Computed values

DFT (PBEsol) predicts that cadmium gallium selenide (space group P-42m) has a lowest optical-branch frequency at the BZ center (negative for an imaginary mode) of 57.43 1/cm.
PET-MAD-S 1.6 (machine-learned potential) gives KAg2YCl6 (space group R-3) a lowest optical-branch frequency at the BZ center (negative for an imaginary mode) of 36.20 1/cm.